Computed values

* ordered HfCo2Mg0.5Zn0.5 (Amm2, orthorhombic): DFT (PBEsol) formation energy -0.24 eV/atom
* Bi2SbGaTe6 (R3m): rVV10 formation energy -0.16 eV/atom
* InY2Al4N7 (R3m): r2SCAN meta-GGA formation energy -1.25 eV/atom
* NdCuIn3 (I4mm): r2SCAN meta-GGA formation energy -0.44 eV/atom
* Zn2TeSO8 (P-4m2, tetragonal): DFT (PBEsol) formation energy -1.17 eV/atom
* Ag4PbBi (F-43m, cubic): HSE06 hybrid DFT formation energy 0.02 eV/atom
* In5As2Sb3 (Immm): SevenNet-0 (machine-learned potential) formation energy -0.03 eV/atom
* BaPbTi2O6 (Amm2, orthorhombic): DFT (PBEsol) formation energy -2.84 eV/atom